DFT results

Task: estimate the transition-state theory on rev-vdW-DF2//r²SCAN+rVV10 result for the reaction GeCl2(g) + Cl* → GeCl3* (insertion in a surface bond) at a surface Si atom on Si(110):Cl (cell cross-section 1.25 nm² parallel to the surface) (remark: not checked against measurements; includes the strain of a crowded layer).
Answer: log10 of the rate constant of crossing the barrier in s⁻¹ (from the adsorbed state, 800 °C) 2.8 and log10 of the rate constant of crossing the barrier in s⁻¹ (from the adsorbed state, 1000 °C) 4.2